Simulation summary

* NaVI3 (#194): PBEsol (remark: not the ground state) magnetization M 0.60 Bohr magnetons per atom
* CrCuSi2Te6 (R3): optPBE-vdW magnetization M 0.25 Bohr magnetons per atom
* TiFeCoGa (#216), on the lattice of TiFeCoAl: HSE06 magnetization M 0.00 Bohr magnetons per atom
* TiPtAu2 (#123): HSE06 magnetization M 0.45 Bohr magnetons per atom